LDA predicts that monoclinic MgAl$_2$SeS$_3$ (space group Cm) has an energy of mixing from MgAl2Se4 and MgAl2S4 in the P-42m structure of 3.914 meV/atom.